First-principles data

[CCSD(T)//ωB97X-D3(BJ)] the gas-phase dissociative ionization e⁻ + BH3(OMe2) → BH3⁺ + Me2O + 2 e⁻ (remark: not checked against measurements): thermochemical threshold energy at 0 K = 12.78 eV
[PBE0-D3(BJ)] gaseous Hf(NMe2)3(OtBu): Hf-N distance (centre to ligand) = 2.034 Å, Hf-O distance (centre to ligand) = 1.927 Å, intrinsic atomic orbital charge on the central Hf = 1.41 e, Bader charge on the central Hf = 2.50 e
[rev-vdW-DF2] the reaction CH3CH* → CH3C* + H* on Ru/Si-terminated CsCl-type RuSi(110) (remark: this method missed its lab check): activation barrier from the adsorbed reactant = 0.16 eV
[HSE06 ΔSCF on r²SCAN+rVV10 geometries] non-crystalline SiO₂ carrying 4.1 OH per nm² of surface, Al atom (bonded to C and 2 Cl, and to O of the surface) of intact adsorbed AlMeCl2, θ = 0.69 nm⁻² (remark: not checked against measurements; one small patch, and a learned potential made the glass; the surface is metastable, as it has a lower form): core-level Al 2p3/2 binding-energy shift (relative to Al bonded to C and 2 Cl in gaseous AlMeCl2) = -1.38 eV
[r²SCAN ΔSCF on r²SCAN+rVV10 geometries] hydroxylated α-Al₂O₃(0001) slab carrying 15.3 bridging OH groups per square nanometer of surface, O atom (in a molecule with no bond to the surface; bonded to C; accepting 3 H bonds from O) of intact adsorbed hexafluoroacetylacetone (enol), θ = 0.73 nm⁻² (remark: not checked against measurements; at best metastable, as a reacted form is lower): initial-state part of the O 1s shift (relative to O bonded to C in gaseous Hhfac) = -0.20 eV
[r²SCAN ΔSCF] TiN(001)/m-HfO₂(010)/TiN(001) stack with 3.7 extra O atoms per nm², Ti atom (bonded to 1 H at 1.97 Å and 5 N at 2.02 to 2.17 Å; bonded to the added H; 4.1 Å into the electrode from the electrode's outer plane) at interstitial H (2.7 Å into the electrode from the electrode's outer plane) in a stack (remark: atoms' shifts narrowly missed their lab check; one small model of the interface): core-level Ti 2p3/2 binding energy (from the Fermi level, calibrated to one measured line) = 454.80 eV, core-level Ti 2p binding-energy shift (relative to the mean line inside the electrode without the defect) = -0.17 eV
[ωB97M-V without VV10//ωB97X-D3(BJ)] gaseous SiMeCl2, name: dichloro(methyl)silicon: dipole moment = 1.99 D
[harmonic transition-state theory on r²SCAN+rVV10//rev-vdW-DF2] reaction TiCpCl* → TiCl* + (Cp)* on Si-terminated C54-TiSi2(111) (remark: the same calculation in rev-vdW-DF2 missed its lab check on barriers; the saddle is mainly another motion than the bond's breaking): log10 of the forward rate constant in s⁻¹ (200 °C) = -1.1, log10 of the forward rate constant in s⁻¹ (300 °C) = 1.5, log10 of the forward rate constant in s⁻¹ (400 °C) = 3.3